crystal  symmetry  system  functional  remark  result
Sr3CoPtO6  R-3c  Al substituting for Co, 1 in 4  HSE06  doubtful  theoretical E_LUMO − E_HOMO 0.232 eV
In3AsSb2  C2/m  (010) surface, 8.9 Å film  optB88-vdW  doubtful: it includes the strain energy of another functional's geometry  E_surf 0.44 J/m^2
orthorhombic NbRhP  Pnma, orthorhombic  -  PBEsol  -  mean atomic volume 13.9 Å³/atom
orthorhombic LiInS₂  -  neutral indium vacancy, 32-atom supercell  PBEsol+D3(BJ)  -  net spin magnetisation per cell 1 Bohr magnetons; maximum local spin moment 0.264 Bohr magnetons